Calculated properties

r²SCAN predicts that a film with its surfaces parallel to the (100) planes of AlZn₂Cu₅ (~7 Å thick ({110} of the parent tetragonal lattice), outermost Al replaced by In) has a work function of 4.43 eV.

LDA predicts that the (100) facet of orthorhombic Ag₃PSe₄ (space group Pmn2₁) (3.9 Å thin film) has an ionization potential of 5.52 eV.